Calculated properties

| formula | case | functional | remark | core-level Ru 3d5/2 binding-energy shift (relative to the substrate's own line) [eV] | initial-state part of the Ru 3d5/2 shift (relative to the substrate's own line) [eV] | final-state (screening) part of the Ru 3d5/2 shift (relative to the substrate's own line) [eV] |
|---|---|---|---|---|---|---|
| bare, unpassivated (110) RuAl | surface Ru atom (bonded to 6 Al and 4 Ru, and to 2 C and Co of the adsorbate; 0.3 Å above the adsorbate-free surface's top heavy atom; one of 2 alike) beside intact adsorbed CoCp2, surface coverage 1.00 nm⁻² | r²SCAN ΔSCF on r²SCAN+rVV10 geometries | its lab check passed, but had no case like this; partly dissociated, with a bond stretched by over 18%; at best metastable, as a reacted form is lower | 0.45 | 0.46 | -0.01 |